Simulation summary

formula, space group, case, method, remark, result
Co3Ga2Al, P4/mmm, "(110) surface, 4.0 Å film", PBEsol, -, "near-Fermi-level density of states (DOS, window half-width ≈ 0.2 eV) 1.545 states/eV per atom; spin polarization P close to the Fermi level -60.99 %; maximum atom-resolved spin moment 0.859 μ_B"
Mn4AlZn3, I4/mmm, -, SOGGA, doubtful: it includes the strain energy of another functional's geometry, ΔE_f 0.0 eV/atom
Ru5CoAl6, Cmmm, -, PET-OMat-S (machine-learned potential), -, average volume per atom 13 Å^3/atom
scheelite lutetium vanadate, -, "substitutional Ba on the Lu site (Ba(Lu)), 1-in-4 replacement", AM05, doubtful: it includes the strain energy of another functional's geometry, substitution energy E_sub 4.4 eV
CrNi5, P-62m, "substitutional Mn on the Ni site (Mn(Ni)) (next to 3 Cr and 9 Ni), 1-in-30 replacement", PBEsol, doubtful, substitution energy E_sub 0.1 eV
Ti4Ru5Sn, P4/mmm, -, vdW-DF3-opt1, doubtful: it includes the strain energy of another functional's geometry, ΔE_f -0.7 eV/atom
tetragonal calcium wolframate, -, "substitutional Mg on the W site (Mg(W)), 1-in-8 replacement", HSE06, -, unit-cell edge length a 5.287 angstrom; unit-cell parameter c 11.45 angstrom; average nearest-neighbor distance at the 4-coordinate dopant site 1.985 angstrom; ΔV_atom/V_atom 1.311 %
Mg2MnCl6, -, "neutral Cl monovacancy (V(Cl)) (next to 1 Mg and 2 Mn) in a sheet, 27-atom host supercell", vdW-DF, doubtful, EA 4.1 eV
ZrRhCuSi2, I-4m2, "(100) slab, 7.5 Å thick layer", r²SCAN+SOC, -, work function Φ 4.5 eV
SrLa4, I4/mmm, -, r²SCAN+D3(BJ)+SOC, -, "near-Fermi-level density of states (DOS, window half-width ≈ 0.2 eV) 1.393 states/eV per atom"
Ni3Au2In2, R-3m, "(0001) slab, 20.0 Å thick layer", WC, -, work function Φ 4.5 eV
MgGa2GeN4, I-42m, "(100) slab, 4.6 Å thick layer", HSE12, -, calculated minimum direct band gap 0.551 eV